amorphous In-Ga-Zn oxide (In:Ga:Zn = 4:2:3), random O atom, defect-free; r2SCAN with a full core hole (remark: such values missed their lab check; a learned potential made the glass); onset of the O K-edge absorption (where the cross-section reaches 0.25 Mb, with 1 eV broadening, calibrated to ZnO's measured peak, mean over the 4 sites where it's bonded to 2 In and 1 Zn): 531.41 eV; onset of the O K-edge absorption (where the cross-section reaches 0.25 Mb, with 1 eV broadening, calibrated to ZnO's measured peak, mean over the 3 sites where it's bonded to 2 In and 2 Zn): 531.66 eV; onset of the O K-edge absorption (where the cross-section reaches 0.25 Mb, with 1 eV broadening, calibrated to ZnO's measured peak, mean over the 5 sites where it's bonded to 3 In and 1 Zn): 531.59 eV; onset of the O K-edge absorption (where the cross-section reaches 0.25 Mb, with 1 eV broadening, calibrated to ZnO's measured peak, mean over the 7 sites where it's bonded to 1 In and 2 Ga): 532.39 eV; onset of the O K-edge absorption (where the cross-section reaches 0.25 Mb, with 1 eV broadening, calibrated to ZnO's measured peak, mean over the 9 sites where it's bonded to 1 In, 1 Ga and 1 Zn): 531.79 eV; centroid of the O K-edge absorption (over 528 to 548 eV, with 1 eV broadening, calibrated to ZnO's measured peak, mean over 48 sites): 538.53 eV